Q: What does ωB97M-V/SMD//B3LYP-D4 give for the transition state in the aqueous cleavage of the Si-N bond of Si(OH)-NH at a corner of the cage Si4(NH)6, whose other corners bear H (a cluster model of silicon nitride) by water (3 further explicit waters, in pure water, direct path with no adduct; at this point: Si-O forms and Si-N breaks)?
A: The Wiberg bond order between the central Si and the leaving N is 0.28, the IAO net charge q(Si) of the central atom is 1.73 e, the leaving-nitrogen IAO charge is -0.97 e and the Wiberg bond order (WBO) of the forming silicon–oxygen bond is 0.36.

Q: What does ωB97M-V/SMD//B3LYP-D4 give for the first intermediate in the aqueous cleavage of the Si-N bond of Si(NHSiH3)(OSiH3)(OH)-NHSiH3 (a cluster model of silicon oxynitride) by HF with H3O⁺ (3 further explicit waters, etchant at 1 mol/L, its parts already together, associative path; at this point: adduct)?
A: The Wiberg bond order between the central Si and the leaving N is 0.41, the IAO net charge q(Si) of the central atom is 1.84 e, the leaving-nitrogen IAO charge is -0.94 e and the Wiberg bond order of the new Si–F bond is 0.49.

Task: estimate the ωB97M-V/SMD//B3LYP-D4 result for the third transition state in the aqueous cleavage of the Si-N bond of Si(OSiH3)2(NH2)-NHSiH3 (a cluster model of silicon oxynitride) by water (helped by H3PO4) (3 further explicit waters, etchant at 1 mol/L, associative path; at this point: Si-O forms).
Answer: Wiberg bond order between the central Si and the leaving N 0.47, IAO net charge q(Si) of the central atom 1.83 e, leaving-nitrogen IAO charge -0.93 e and Wiberg bond order (WBO) of the forming silicon–oxygen bond 0.11

Q: What does ωB97M-V/SMD//B3LYP-D4 give for the first transition state in the aqueous cleavage of the Si-N bond of SiF3-NHSi(OH)3 (a cluster model of silicon nitride) by OH⁻ (3 further explicit waters, etchant at 1 mol/L, associative path; at this point: Si-O forms and H transfer)?
A: The Wiberg bond order between the central Si and the leaving N is 0.86, the IAO net charge q(Si) of the central atom is 2.04 e, the leaving-nitrogen IAO charge is -1.23 e and the Wiberg bond order (WBO) of the forming silicon–oxygen bond is 0.11.

Q: What does ωB97M-V/SMD//B3LYP-D4 give for the transition state of the first step in aqueous-phase Si-N cleavage of the SiCN model compound Si(CH$_3$)(OH)$_2$-NHSiH$_3$ by F⁻ (3 further explicit waters, etchant at 1 mol/L, associative path; at this point: Si-F forms)?
A: The Wiberg bond order between the central Si and the leaving N is 0.72, the IAO net charge q(Si) of the central atom is 1.76 e, the leaving-nitrogen IAO charge is -1.17 e and the Wiberg bond order (WBO) of the forming silicon–fluorine bond is 0.20.

Task: estimate the ωB97M-V/SMD//B3LYP-D4 result for the first transition state in the aqueous cleavage of the Si-N bond of SiH(NH2)2-NHSiH3 (a cluster model of hydrogen-rich nitride or polysilazane) by HF with H3O⁺ (3 further explicit waters, etchant at 1 mol/L, its parts already together, associative path; at this point: Si-F forms and 4 H transfers).
Answer: Wiberg bond order between the central Si and the leaving N 0.83, IAO net charge q(Si) of the central atom 1.52 e, leaving-nitrogen IAO charge -1.18 e and Wiberg bond order (WBO) of the forming silicon–fluorine bond 0.14

Task: estimate the ωB97M-V/SMD//B3LYP-D4 result for the first saddle point along the path for aqueous-phase Si–N cleavage by HF$_2$⁻ in a Si(NH$_2$)$_2$F–NHSiH$_3$ cluster representing silicon nitride (no further explicit waters, etchant at 1 mol/L, associative path; at this point: Si-F forms).
Answer: Wiberg bond order between the central Si and the leaving N 0.75, IAO net charge q(Si) of the central atom 1.84 e, leaving-nitrogen IAO charge -1.20 e and Wiberg bond order (WBO) of the forming silicon–fluorine bond 0.11

Q: What does ωB97M-V/SMD//B3LYP-D4 give for the second intermediate in the aqueous cleavage of the Si-N bond of Si(NH2)3-NHSiH3 (a cluster model of silicon nitride) by water (helped by NH4⁺) (3 further explicit waters, etchant at 1 mol/L, associative path; at this point: adduct)?
A: The Wiberg bond order between the central Si and the leaving N is 0.77, the IAO net charge q(Si) of the central atom is 1.74 e, the leaving-nitrogen IAO charge is -1.18 e and the Wiberg bond order of the new Si–O bond is 0.73.

Q: What does ωB97M-V/SMD//B3LYP-D4 give for the fifth transition state in the aqueous cleavage of the Si-N bond of Si(NH2)3-NHSi(OH)3 (a cluster model of silicon nitride) by F⁻ (3 further explicit waters, etchant at 1 mol/L, associative path; at this point: Si-N breaks)?
A: The Wiberg bond order between the central Si and the leaving N is 0.18, the IAO net charge q(Si) of the central atom is 1.81 e and the leaving-nitrogen IAO charge is -1.01 e.

Q: What does ωB97M-V/SMD//B3LYP-D4 give for the first intermediate in the aqueous cleavage of the Si-N bond of Si(CH2SiH3)(OH)2-NHSiH3 (a cluster model of SiCN) by water (helped by H3PO4) (3 further explicit waters, etchant at 1 mol/L, associative path; at this point: adduct)?
A: The Wiberg bond order between the central Si and the leaving N is 0.40, the IAO net charge q(Si) of the central atom is 1.74 e and the leaving-nitrogen IAO charge is -0.93 e.

Task: estimate the ωB97M-V/SMD//B3LYP-D4 result for the first transition state in the aqueous cleavage of the Si-N bond of SiF2-NH in the ring SiF2NH(SiH2NH)2 (a cluster model of silicon nitride) by OH⁻ (3 further explicit waters, etchant at 1 mol/L, associative path; at this point: Si-O forms).
Answer: Wiberg bond order between the central Si and the leaving N 0.76, IAO net charge q(Si) of the central atom 1.91 e, leaving-nitrogen IAO charge -1.21 e and Wiberg bond order (WBO) of the forming silicon–oxygen bond 0.15

Task: estimate the ωB97M-V/SMD//B3LYP-D4 result for the third transition state in the aqueous cleavage of the Si-N bond of Si(NHSiH3)F2-NHSiH3 (a cluster model of silicon nitride) by acid hydrolysis with H3O⁺ (3 further explicit waters, etchant at 1 mol/L, associative path; at this point: Si-N breaks).
Answer: Wiberg bond order between the central Si and the leaving N 0.07, IAO net charge q(Si) of the central atom 1.99 e and leaving-nitrogen IAO charge -1.02 e

Task: estimate the ωB97M-V/SMD//B3LYP-D4 result for the seventh transition state in the aqueous cleavage of the Si-N bond of Si(NH2)2F-N(SiH3)2 (a cluster model of silicon nitride) by water (helped by H3PO4) (3 further explicit waters, etchant at 1 mol/L, associative path; at this point: Si-N breaks).
Answer: Wiberg bond order between the central Si and the leaving N 0.12, IAO net charge q(Si) of the central atom 1.86 e and leaving-nitrogen IAO charge -1.16 e

Task: estimate the ωB97M-V/SMD//B3LYP-D4 result for the sixth intermediate in the aqueous cleavage of the Si-N bond of Si(NH2)2F-NH2 (a cluster model of silicon nitride) by acid hydrolysis with H3O⁺ (3 further explicit waters, etchant at 1 mol/L, associative path; at this point: adduct).
Answer: Wiberg bond order between the central Si and the leaving N 0.46, IAO net charge q(Si) of the central atom 1.83 e and leaving-nitrogen IAO charge -0.76 e

Task: estimate the ωB97M-V/SMD//B3LYP-D4 result for the aqueous species SiH(OH)$_2$–NHSiH$_3$ (reactant state, dash marks the bond to be attacked).
Answer: Wiberg bond order between the central Si and the leaving N 0.79, IAO net charge q(Si) of the central atom 1.65 e, leaving-nitrogen IAO charge -1.21 e, HOMO eigenvalue -9.888 eV and orbital energy of the possibly diffuse LUMO 0.871 eV

Q: What does ωB97M-V/SMD//B3LYP-D4 give for the third intermediate in the aqueous cleavage of the Si-N bond of SiF3-NHSiH3 (a cluster model of silicon nitride) by H3PO4 (3 further explicit waters, etchant at 1 mol/L, associative path; at this point: adduct)?
A: The Wiberg bond order between the central Si and the leaving N is 0.46, the IAO net charge q(Si) of the central atom is 1.94 e and the leaving-nitrogen IAO charge is -0.94 e.

Task: estimate the ωB97M-V/SMD//B3LYP-D4 result for the third intermediate in the aqueous cleavage of the Si-N bond of Si(NH2)2F-NHSiH3 (a cluster model of silicon nitride) by HF (3 further explicit waters, etchant at 1 mol/L, associative path; at this point: adduct).
Answer: Wiberg bond order between the central Si and the leaving N 0.65, IAO net charge q(Si) of the central atom 1.84 e, leaving-nitrogen IAO charge -1.20 e and Wiberg bond order of the new Si–O bond 0.56

Q: What does ωB97M-V/SMD//B3LYP-D4 give for the first intermediate in the aqueous cleavage of the Si-N bond of Si(OH)3-NH2 (a cluster model of silicon nitride) by F⁻ (2 further explicit waters, etchant at 1 mol/L, associative path; at this point: adduct)?
A: The Wiberg bond order between the central Si and the leaving N is 0.71, the IAO net charge q(Si) of the central atom is 1.86 e, the leaving-nitrogen IAO charge is -1.01 e and the Wiberg bond order of the new Si–F bond is 0.45.

Q: What does ωB97M-V/SMD//B3LYP-D4 give for the first transition state for Si-N bond cleavage in the silicon nitride cluster model Si(NH$_2$)$_3$-NH$_2$ by H$_2$SO$_4$ in water (3 further explicit waters, etchant at 1 mol/L, its parts already together, associative path; at this point: Si-O forms)?
A: The Wiberg bond order between the central Si and the leaving N is 0.58, the IAO net charge q(Si) of the central atom is 1.75 e, the leaving-nitrogen IAO charge is -0.79 e and the Wiberg bond order (WBO) of the forming silicon–oxygen bond is 0.24.

Task: estimate the ωB97M-V/SMD//B3LYP-D4 result for the first transition state in the aqueous cleavage of the Si-N bond of Si(NH2)2F-NHSiH3 (a cluster model of silicon nitride) by acid hydrolysis with H3O⁺ (6 further explicit waters, etchant at 1 mol/L, associative path; at this point: Si-O forms).
Answer: Wiberg bond order between the central Si and the leaving N 0.82, IAO net charge q(Si) of the central atom 1.86 e, leaving-nitrogen IAO charge -1.20 e and Wiberg bond order (WBO) of the forming silicon–oxygen bond 0.14

Task: estimate the ωB97M-V/SMD//B3LYP-D4 result for the silicon nitride cluster model SiF$_3$-NHSiH$_3$ in the second intermediate state of its Si–N bond-breaking reaction with aqueous OH⁻ (3 further explicit waters, etchant at 1 mol/L, associative path; at this point: adduct).
Answer: Wiberg bond order between the central Si and the leaving N 0.43, IAO net charge q(Si) of the central atom 1.99 e, leaving-nitrogen IAO charge -0.96 e and Wiberg bond order of the new Si–O bond 0.82

Task: estimate the ωB97M-V/SMD//B3LYP-D4 result for the fifth intermediate in the aqueous cleavage of the Si-N bond of Si(OH)-NH at a corner of the cage Si4(NH)6, whose other corners bear H (a cluster model of silicon nitride) by water (helped by H3PO4) (3 further explicit waters, etchant at 1 mol/L, associative path; at this point: adduct).
Answer: Wiberg bond order between the central Si and the leaving N 0.40, IAO net charge q(Si) of the central atom 1.77 e and leaving-nitrogen IAO charge -0.96 e

Q: What does ωB97M-V/SMD//B3LYP-D4 give for the third transition state in the aqueous cleavage of the Si-N bond of Si(OH)3-NH2 (a cluster model of silicon nitride) by water (helped by NH4⁺) (3 further explicit waters, etchant at 1 mol/L, associative path; at this point: Si-N breaks)?
A: The Wiberg bond order between the central Si and the leaving N is 0.23, the IAO net charge q(Si) of the central atom is 1.89 e and the leaving-nitrogen IAO charge is -0.81 e.

Q: What does ωB97M-V/SMD//B3LYP-D4 give for the second intermediate in the aqueous cleavage of the Si-N bond of Si(NH2)3-N(SiH3)2 (a cluster model of silicon nitride) by HF with HCl (3 further explicit waters, etchant at 1 mol/L, its parts already together, associative path; at this point: adduct)?
A: The Wiberg bond order between the central Si and the leaving N is 0.68, the IAO net charge q(Si) of the central atom is 1.74 e, the leaving-nitrogen IAO charge is -1.34 e and the Wiberg bond order of the new Si–O bond is 0.77.